{"compound": "ordered InSb0.25P0.75", "space_group": "P-43m", "method": "B3LYP", "computed max. energy gap near E_F [eV]": 0.955, "computed energy gap between occupied and unoccupied states [eV]": 0.955}